Simulation summary

| crystal | space group | system | theory | result |
|---|---|---|---|---|
| LiSi₆N₄ | P1 | - | HSE06 hybrid DFT | calculated band gap 1.14 eV |
| strontium magnesium cadmium phosphide SrMgCdP₂ | P2₁/c | temperature: 300, carriers: holes, doping: 19 | r2SCAN meta-GGA | ratio of the best axis's peak power factor with holes at 300 K by AMSET to the worst axis's at that doping 1.1; peak figure of merit with holes at 300 K for an assumed lattice 0.36; holes' deformation potential 2.0 eV; electronic permittivity, as AMSET was given it 8.0; static permittivity, as AMSET was given it 14.9 |